Calculated properties

Compound	Symmetry	Case	Method	Volume [Å³/atom]
CMo$_2$	P$\bar{3}$m1	-	r²SCAN	12.5
ordered Si$_{0.5}$Sn$_{0.5}$	Cm	under 6 GPa pressure	r²SCAN+SOC	24.8
silver zirconium chloride (Ag$_2$ZrCl$_6$)	R$\bar{3}$	under biaxial strain of -1% in the (0001) plane	HSE06+D3(BJ)	23.7
InGa2AlN2As2	Pm	at 6 GPa	GGA-PBEsol	16.3
Zn$_6$S$_5$Te	Cm	+2% [010] uniaxial strain	Stillinger-Weber (force field)	21.5
La2CoGe	R3m	-	HSE	29.9
triclinic ordered Rb₀.₂₅K₀.₇₅IBr₀.₅Cl₀.₅	P1	-	GGA-PBEsol	39.2
scandium aluminum nitride (Sc$_2$AlN$_3$)	Immm	+2.4% [010] uniaxial strain	SevenNet-l3i5 (machine-learned potential)	10.8